{"formula": "cyclo[C(CH)CHCHCHCH]* → cyclo[C(C)CHCHCHCH]* + H* on Rh(100)", "xc": "optB88-vdW//rev-vdW-DF2", "remark": "not checked against measurements", "reaction energy relative to isolated adsorbed species, without coadsorbate interactions [eV]": 0.02}
{"formula": "otherwise hydrogen-covered germanium (001)-(2×1) surface", "case": "reaction Br* + H* → HBr(g) (recombinative desorption) at the two atoms of one dimer (Ge-Br and Sn-H), 2.56 nm² cell", "xc": "rev-vdW-DF2//r2SCAN+rVV10", "remark": "not checked against measurements", "reaction energy to the separated products [eV]": 1.52, "ΔE(ads. products), pre-desorption reaction energy [eV]": 1.23, "ΔE_des of the gaseous product [eV]": 0.29}
{"formula": "LiF(100) slab", "case": "ligand transfer F* + SiHCl(CH3)2 → H* + SiFCl(CH3)2, which hands H to a top Li atom (originally bonded to 5 F), 1.18 nm² cell", "xc": "HSE06-D3(BJ)//r2SCAN+rVV10", "remark": "not checked against measurements; a surface atom is also pulled from its site", "ΔE_rxn (separated reactants → adsorbed products, before desorption) [eV]": 2.10}
{"formula": "the reaction SiH2F* → SiH2* + F* on Si-terminated HfSi(210) (axes b < c < a)", "xc": "optB88-vdW//rev-vdW-DF2", "remark": "not checked against measurements", "reaction energy relative to isolated adsorbed species, without coadsorbate interactions [eV]": -0.48}
{"formula": "Si0.5Ge0.5(100)-(2×1), with one Cl on each dimer atom", "case": "etch step (*Ge)2(*GeCl)SiCl + Cl2(g) → (*Ge)(*GeCl)SiCl2 + *GeCl (Cl2 breaking the Si-Ge back bond), at the Si that starts bonded to Cl at 2.04, Ge at 2.38, Ge at 2.39 and Ge at 2.46 Å, whose 2.39 Å bond breaks, 1.22 nm² cell", "xc": "r2SCAN+rVV10", "remark": "not checked against measurements; one random arrangement of the alloy", "reaction energy ΔE_r (product relative to isolated reactants) [eV]": -1.65}
{"formula": "the reaction CH2CNH* → CH2CN* + H* on Co/Si-terminated CoSi2(110)", "xc": "optB88-vdW//rev-vdW-DF2", "remark": "not checked against measurements", "reaction energy relative to isolated adsorbed species, without coadsorbate interactions [eV]": 0.48}
{"formula": "otherwise bare InAs(110)", "case": "reaction Cl* + H* → HCl(g) (recombinative desorption) at two bonded surface atoms (In-Cl and As-H), 1.57 nm² cell", "xc": "HSE06-D3(BJ)//r2SCAN+rVV10", "remark": "not checked against measurements", "reaction energy to the separated products [eV]": 1.25, "ΔE(ads. products), pre-desorption reaction energy [eV]": 0.89, "ΔE_des of the gaseous product [eV]": 0.36}
{"formula": "the reaction Si(CH3)3(OC(CF3)(CHC(CF3)(O)))* → Si(CH3)2(OC(CF3)(CHC(CF3)(O)))* + CH3* on Cu(111)", "xc": "rev-vdW-DF2", "remark": "not checked against measurements", "reaction energy relative to isolated adsorbed species, without coadsorbate interactions [eV]": 0.67}